SiSn [Cm] by DFT (PBEsol) → density of states at the Fermi level 0.434 states/eV per atom
orthorhombic VRuO4 [Cmmm, orthorhombic], under uniaxial strain of +2.4% in the [001] direction by DFT (PBE) → density of states at the Fermi level 0.735 states/eV per atom, energy relative to the unstrained cell 4.156 meV/atom, uniaxial stress, positive in tension 4.913 GPa
ZrWC2 [P4/mmm] by DFT (PBEsol) → density of states at the Fermi level 0.361 states/eV per atom, mean Fermi velocity 7.479 10⁵ m/s
monoclinic CoPd3Si4 [Pm, monoclinic], (001) biaxial strain, ε = +2.4% by r2SCAN+rVV10 → density of states at the Fermi level 0.249 states/eV per atom
trigonal Bi2SbS3 [P-3m1, trigonal], P = 0.5 GPa by DFT-LDA (remark: doubtful) → density of states at the Fermi level 0.517 states/eV per atom
PtNi3GeSi3 [Pm] by r2SCAN meta-GGA → density of states at the Fermi level 0.289 states/eV per atom
cubic Ta2MoIn [Fm-3m, cubic] by DFT (PBE) → density of states at the Fermi level 1.601 states/eV per atom, mean Fermi velocity 2.171 10⁵ m/s
orthorhombic indium monosulfide (InS) [Pnma, orthorhombic] by WC (remark: doubtful) → density of states at the Fermi level 0.174 states/eV per atom
rhombohedral Ge3C [R3m, rhombohedral], P = 12 GPa by DFT (PBE) → density of states at the Fermi level 0.170 states/eV per atom, mean Fermi velocity 6.232 10⁵ m/s
monoclinic PdNi3Ge4 [Pm, monoclinic], P = 15 GPa by r2SCAN meta-GGA → density of states at the Fermi level 0.227 states/eV per atom
Hf3Ti3PtAl2 [Amm2] by rSCAN → density of states at the Fermi level 0.826 states/eV per atom
trigonal HfRuN2 [P-3m1, trigonal] by PW91 → density of states at the Fermi level 0.695 states/eV per atom, mean Fermi velocity 2.043 10⁵ m/s
hexagonal CaCu5 [P6/mmm, hexagonal] by r2SCAN meta-GGA → density of states at the Fermi level 0.392 states/eV per atom
trigonal TiMoS2Se2 [P3m1, trigonal] by LDA+SOC → density of states at the Fermi level 0.235 states/eV per atom
rhombohedral TlInNP [R3m, rhombohedral], P = 3 GPa by DFT-LDA → density of states at the Fermi level 0.184 states/eV per atom
fcc nickel by PW91 → density of states at the Fermi level 1.591 states/eV per atom, mean Fermi velocity 3.017 10⁵ m/s, spin polarisation near the Fermi level -79.71 %, largest spin moment on one atom 0.668 μB; vs experimental value: ordered moment 0.6 μB (fcc, for Ni, 0 K, neutron diffraction)
rhombohedral SrSc2NbO6 [R32, rhombohedral] by DFT (PBE) → density of states at the Fermi level 0.586 states/eV per atom
trigonal AuAg2In [P3m1, trigonal] by r2SCAN+D3(BJ) (remark: doubtful) → density of states at the Fermi level 0.249 states/eV per atom, mean Fermi velocity 9.620 10⁵ m/s
CdGeS2 [I4/mcm], +2.4% biaxial strain in the (001) plane by optB88-vdW → density of states at the Fermi level 0.394 states/eV per atom, energy relative to the unstrained cell 2.360 meV/atom, mean in-plane stress, positive in tension 0.568 GPa
Cu [Fm-3m] by optB86b-vdW → density of states at the Fermi level 0.298 states/eV per atom, mean Fermi velocity 11.09 10⁵ m/s, shear modulus (Hill average) 53.44 GPa, Young's modulus (Hill average) 143.3 GPa, elastic constant C11 187.1 GPa, elastic constant C12 132.2 GPa; vs experimental value: shear modulus 46 GPa (99.90% pure), Young's modulus 120 GPa (fcc), C11 170 GPa (fcc), C12 121 GPa (fcc, single crystal)
cubic gallium(II) sulfide (GaS) [Fm-3m, cubic] by PBE+D3(BJ) → density of states at the Fermi level 0.443 states/eV per atom, mean Fermi velocity 8.527 10⁵ m/s
rhombohedral PtIr3Sn4 [R3, rhombohedral] by DFT (PBE) → density of states at the Fermi level 0.454 states/eV per atom
CsK4 [C2/m], on the lattice of CsRb4 by DFT (PBE) (remark: doubtful) → density of states at the Fermi level 0.813 states/eV per atom
orthorhombic ZrNb2 [Fmmm, orthorhombic] by r2SCAN+SOC → density of states at the Fermi level 1.522 states/eV per atom, mean Fermi velocity 4.141 10⁵ m/s
orthorhombic Ni2AlAs [Pmn2_1, orthorhombic] by r2SCAN meta-GGA (remark: doubtful) → density of states at the Fermi level 0.317 states/eV per atom
NiCu [P-6m2] by DFT-LDA → density of states at the Fermi level 0.729 states/eV per atom, mean Fermi velocity 3.955 10⁵ m/s, energy relative to the CuPt type structure 13.99 meV/atom
face-centered cubic platinum by DFT-LDA → density of states at the Fermi level 1.858 states/eV per atom, mean Fermi velocity 4.355 10⁵ m/s
HgSiS3, sheet by DFT-LDA → density of states at the Fermi level 0.353 states/eV per atom
tetragonal HfNbNi2 [P4/mmm, tetragonal] by DFT (PBEsol) → density of states at the Fermi level 1.039 states/eV per atom
monoclinic PtCo3GeSi3 [Pm, monoclinic], (001) biaxial strain, ε = +1.2% by DFT (PBEsol) → density of states at the Fermi level 0.366 states/eV per atom
TiNi [P4/nmm], +3% biaxial strain in the (001) plane by r2SCAN meta-GGA → density of states at the Fermi level 1.410 states/eV per atom, mean Fermi velocity 1.985 10⁵ m/s
Ta3Ru3Ge2Si [P-6] by DFT (PBE) → density of states at the Fermi level 0.712 states/eV per atom